DFT results

[PBE0-D3(BJ)//ωB97X-D3(BJ)] gaseous SeHEt, name: ethylhydridoselenium (remark: not checked against measurements; the ion is at best metastable): adiabatic electron affinity (anion is a weakly bound complex of fragments) = -0.32 eV, vertical detachment energy of the anion (weakly bound fragments) = 2.23 eV
[PBE0-D3(BJ)//ωB97X-D3(BJ)] gaseous Si(nPr)F3, name: trifluoro(propyl)silane (remark: this method's mean absolute error is over its lab check's limit; the ion is at best metastable; a dipole-bound anion wouldn't show in this basis): adiabatic electron affinity (AEA) = -0.79 eV
[PBE0-D3(BJ)//ωB97X-D3(BJ)] gaseous VI4, name: vanadium tetraiodide (remark: not checked against measurements): adiabatic electron affinity (AEA) = 4.10 eV
[CCSD(T)//ωB97X-D3(BJ)] gaseous CoH(CO)2, name: dicarbonylhydridocobalt (remark: not checked against measurements; spin-contaminated): adiabatic electron affinity (AEA) = 1.49 eV, first VDE of the corresponding monoanion = 2.24 eV
[ωB97M-V//ωB97X-D3(BJ)] gaseous Nb(O)Me2, name: dimethyloxoniobium (remark: not checked against measurements; a ground state's spin is unsure): adiabatic electron affinity (AEA) = 1.04 eV, first VDE of the corresponding monoanion = 1.48 eV
[ωB97M-V//ωB97X-D3(BJ)] gaseous CF2BrCF2 (remark: not checked against measurements): adiabatic electron affinity (anion is a weakly bound complex of fragments) = 2.83 eV
[ωB97M-V//ωB97X-D3(BJ)] gaseous InMe2(PMe3), name: dimethyl(trimethylphosphine)indium (remark: not checked against measurements): adiabatic electron affinity (AEA) = 0.82 eV
[ωB97M-V//ωB97X-D3(BJ)] gaseous CHFCHCH2 (remark: not checked against measurements): adiabatic electron affinity (AEA) = 0.51 eV
[ωB97M-V//ωB97X-D3(BJ)] gaseous GaMe3(AsH3), name: (arsine)trimethylgallium (remark: not checked against measurements; the ion is at best metastable; a dipole-bound anion wouldn't show in this basis): adiabatic electron affinity (AEA) = -0.07 eV
[ωB97M-V//ωB97X-D3(BJ)] gaseous W(vinyl)Cl5, name: pentachloro(vinyl)tungsten (remark: not checked against measurements; far from the other functionals): adiabatic electron affinity (AEA) = 4.08 eV, first VDE of the corresponding monoanion = 4.30 eV
[ωB97M-V//ωB97X-D3(BJ)] gaseous WOF3(NHMe2), name: (dimethylamine)trifluorooxotungsten (remark: not checked against measurements; a ground state's spin is unsure): adiabatic electron affinity (AEA) = 0.78 eV
[ωB97M-V//ωB97X-D3(BJ)] gaseous Mo(NtBu)2H, name: bis(tert-butylimido)hydridomolybdenum (remark: not checked against measurements; a ground state's spin is unsure): adiabatic electron affinity (AEA) = 1.40 eV, first VDE of the corresponding monoanion = 1.93 eV
[r²SCAN-D4//ωB97X-D3(BJ)] gaseous LuI, name: lutetium monoiodide (remark: not checked against measurements; includes a large, rough spin-orbit shift; more diffuse functions might bind the anion more): adiabatic electron affinity (AEA) = 0.70 eV
[r²SCAN-D4//ωB97X-D3(BJ)] gaseous SFCl, name: chlorofluorosulfur (remark: this method's mean absolute error is over its lab check's limit): adiabatic electron affinity (AEA) = 2.00 eV
[r²SCAN-D4//ωB97X-D3(BJ)] gaseous AlMe2(iPr), name: isopropyldimethylaluminium (remark: not checked against measurements; the ion is at best metastable): adiabatic electron affinity (AEA) = 0.20 eV, first VDE of the corresponding monoanion = 0.87 eV
[PBE0-D3(BJ)//ωB97X-D3(BJ)] gaseous Al(O2CH)3, name: tris(formato)aluminium (remark: not checked against measurements; the ion is at best metastable): adiabatic electron affinity (rearranged anion) = 0.00 eV, vertical detachment energy of the rearranged anion = 2.60 eV
[ωB97M-V//ωB97X-D3(BJ)] gaseous Pt(CO)(PF3), name: carbonyl(trifluorophosphine)platinum (remark: not checked against measurements): adiabatic electron affinity (AEA) = 0.91 eV
[r²SCAN-D4//ωB97X-D3(BJ)] gaseous GaHEt2, name: diethylhydridogallium (remark: not checked against measurements; the ion is at best metastable): adiabatic electron affinity (AEA) = 0.17 eV, first VDE of the corresponding monoanion = 0.86 eV
[ωB97M-V//ωB97X-D3(BJ)] gaseous AlCl(StBu), name: (tert-butanethiolato)chloroaluminium (remark: not checked against measurements): adiabatic electron affinity (AEA) = 2.15 eV
[r²SCAN-D4//ωB97X-D3(BJ)] gaseous SbFBr, name: bromofluoroantimony (remark: not checked against measurements; a ground state's spin is unsure): adiabatic electron affinity (AEA) = 1.57 eV, first VDE of the corresponding monoanion = 1.65 eV
[B2GP-PLYP-D3(BJ)//ωB97X-D3(BJ)] gaseous Mo(NH3), name: amminemolybdenum (remark: not checked against measurements; a ground state's spin is unsure; spin-contaminated; the ion is at best metastable): adiabatic electron affinity (AEA) = 0.29 eV
[CCSD(T)//ωB97X-D3(BJ)] gaseous Al(tBu)Cl2, name: (tert-butyl)dichloroaluminium (remark: not checked against measurements): adiabatic electron affinity (AEA) = 1.00 eV, first VDE of the corresponding monoanion = 1.99 eV
[ωB97M-V//ωB97X-D3(BJ)] gaseous SnCl2(StBu), name: (tert-butanethiolato)dichlorotin (remark: not checked against measurements): adiabatic electron affinity (AEA) = 3.58 eV
[B2GP-PLYP-D3(BJ)//ωB97X-D3(BJ)] gaseous CO2, name: carbon dioxide (remark: not checked against measurements; the ion is at best metastable): adiabatic electron affinity (AEA) = -0.57 eV, first VDE of the corresponding monoanion = 1.00 eV
[CCSD(T)//ωB97X-D3(BJ)] gaseous CHF2Cl, name: chlorodifluoromethane (remark: not checked against measurements): adiabatic electron affinity (anion is a weakly bound complex of fragments) = 0.45 eV
[ωB97M-V//ωB97X-D3(BJ)] gaseous InMe3(PMe3), name: trimethyl(trimethylphosphine)indium (remark: not checked against measurements; the ion is at best metastable; a dipole-bound anion wouldn't show in this basis): adiabatic electron affinity (anion is a weakly bound complex of fragments) = -0.25 eV
[PBE0-D3(BJ)//ωB97X-D3(BJ)] gaseous ZrF2(NMe2)2, name: bis(dimethylamido)difluorozirconium (remark: not checked against measurements; the ion is at best metastable; a dipole-bound anion wouldn't show in this basis): adiabatic electron affinity (AEA) = -0.08 eV
[B2GP-PLYP-D3(BJ)//ωB97X-D3(BJ)] gaseous CH2NH2, name: aminomethyl radical (remark: the ion is at best metastable): adiabatic electron affinity (AEA) = -0.63 eV
[ωB97M-V//ωB97X-D3(BJ)] gaseous CF2CI (remark: not checked against measurements): adiabatic electron affinity (AEA) = 2.63 eV
[ωB97M-V//ωB97X-D3(BJ)] gaseous CH2CCFCF2 (remark: not checked against measurements): adiabatic electron affinity (AEA) = 1.45 eV
[B2GP-PLYP-D3(BJ)//ωB97X-D3(BJ)] gaseous CoO, name: cobalt monoxide (remark: not checked against measurements; spin-contaminated; a ground state's spin is unsure): adiabatic electron affinity (AEA) = 1.95 eV
[r²SCAN-D4//ωB97X-D3(BJ)] gaseous CF3COOH, name: trifluoroacetic acid (remark: this method's mean absolute error is over its lab check's limit; the ion is at best metastable): adiabatic electron affinity (AEA) = 0.11 eV